Calculated properties

Crystal & Space group & System & Method & Remark & Net magnetic moment [μB/atom] & measured \\
\hline
Cu2FeAl & Fm-3m & - & r²SCAN+SOC & not the ground state & 0.74 & - \\
Co4Ni5Pt & Amm2 & +1.8% shear strain between [100] and [001] & DFT-r2SCAN & - & 1.15 & - \\
tetragonal Ni2CdMn & I4/mmm & lattice parameters set to MnCdAl2 values & DFT-r2SCAN & - & 0.00 & - \\
orthorhombic CuMnY2Si4 & Amm2 & - & DFT (LDA) & - & 0.13 & - \\
tetragonal MnPb4Se2Te3 & I4mm & (001) in-plane biaxial strain of +2.4% & DFT-r2SCAN & not the ground state & 0.50 & - \\
NbMnCoPt & Pmmm & - & DFT (LDA) & - & 0.32 & - \\
rhombohedral Ni2Cu3Pd2 & R3m & - & DFT-r2SCAN & - & 0.21 & - \\
tetragonal Ga2AuRh4Fe & P4/mmm & (001) in-plane biaxial strain of -3% & DFT-PBEsol & - & 0.50 & - \\
orthorhombic Ga3Co4Cr & Pmmm & - & DFT-PBEsol & - & 0.42 & CoCr0.25Ga0.75 (alloy): saturation moment per atom 0.35 μB (0 K, quenched, bulk magnetic measurements) \\
tetragonal Pd9Fe7 & I4/mmm & - & HISS & not the ground state & 0.25 & - \\
monoclinic PtSnVS6 & Cm & - & N12-SX & - & 0.11 & - \\
KH3Cu2S2O10 & C2/m & - & DFT-r2SCAN & - & 0.11 & - \\
hexagonal Ga2Ni4DyLa & P-6m2 & - & DFT-PBEsol & - & 0.60 & - \\
LaFe2CoC & P4/mmm & - & r²SCAN+rVV10 & - & 1.20 & - \\
HfVS3Te & P3m1 & +1.5% biaxial strain in the (0001) plane & DFT-HSE06 & doubtful: the k-mesh, or the interpolation on it, may be too coarse & 0.24 & - \\
tetragonal AlFe3Nb2 & P4/mmm & - & DFT-PBEsol & - & 0.17 & - \\
orthorhombic CrB2 & Cmmm & parallel spins & DFT-r2SCAN & - & 0.64 & - \\
triclinic Pt2VTaSe8 & P-1 & - & SCAN+rVV10 & - & 0.17 & - \\
hexagonal InFeLa3S7 & P63 & - & DFT-HSE06 & not the ground state & 0.33 & - \\
rhombohedral Pt3CoCa2 & R-3m & - & DFT-r2SCAN & not the ground state & 0.32 & - \\
cubic Co6Hf2C & Fm-3m & AFM, alternating (111) planes & DFT-r2SCAN & - & 0.00 & - \\
monoclinic FeBaSeO6 & C2 & spiral order, spins rotating in 90° steps & DFT-PBEsol & - & 0.00 & - \\
tetragonal GaAg2Mn & P4/mmm & lattice parameters set to MnCu2Ga values & DFT-r2SCAN & - & 0.00 & - \\
RuCo2Pt4Ni & P2/m & - & DFT-PBEsol & - & 0.71 & - \\
cubic IrCs2F6 & Fm-3m & - & mBEEF & - & 0.11 & - \\
trigonal MnTiTe4 & P-3m1 & - & rev-vdW-DF2 & - & 0.44 & - \\
UNi2B2C & I4/mmm & - & DFT (LDA) & - & 0.00 & - \\
tetragonal SnRh2Np2 & P4/mbm & +2% strain applied along the [001] axis & DFT-r2SCAN & - & 1.45 & - \\
monoclinic Ni3Pt3Co2 & Pm & - & DFT-PBEsol & - & 0.86 & - \\
cubic CrFeSr2Se6 & Fm-3m & - & DFT-r2SCAN & - & 0.76 & - \\
orthorhombic Al2FeSc & Cmcm & ferromagnetic order & DFT-PBEsol & - & 0.00 & - \\
hexagonal InFe3 & P63/mmc & up-up-down magnetic order & PBEsol+SOC & - & 0.32 & - \\